Computed values

1. AbC BaC-stacked antiparallel heterobilayer of HfS2 on ZrS2, site letters run upward, cations lowercase and anions uppercase, layers constrained to equal in-plane lattice constants: optB86b-vdW (remark: not checked against measurements) calculated band gap 0.99 eV
2. MgO [Fm-3m], K on Mg's site, charge -1: r²SCAN displacement of K from the lattice site 0.00 Å
3. amorphous multicomponent oxide with In, Ga and Zn cations in a mole ratio of 1:2:1, O atom (bonded to 2 In and 2 Ga; 3.96 Å from the defect) at interstitial H (charge -1; as a hydroxyl; nearest metals Ga at 2.4 Å, In at 2.5 Å, Ga at 2.8 Å, Ga at 2.9 Å and In at 3.0 Å): HSE06 on r2SCAN geometries (remark: such values missed their lab check; a learned potential made the glass; it may ionize in a larger cell; metals trap two of the electrons, and in HSE06 such forms are almost never as stable as charge +1; includes a lasting rearrangement of the glass) quadrupole coupling C_Q of ¹⁷O 3.33 MHz
4. free pair of neutral oxygen atoms, lowest state identified, atoms colliding head-on, vs. initial relative kinetic energy: scalar-relativistic MP2 (remark: not checked against measurements; less sure, as one determinant describes the pair poorly) distance of closest approach (at 100 eV) 0.568 Å, distance of closest approach (at 300 eV) 0.4153 Å